DFT results

Within PW6B95-D3(BJ)//ωB97X-D3(BJ), gaseous Co(Si(OH)3)Cp (remark: a ground state's spin is unsure) is found to have a doublet–quartet energy difference E(doublet) − E(quartet) of 22.9 kJ/mol.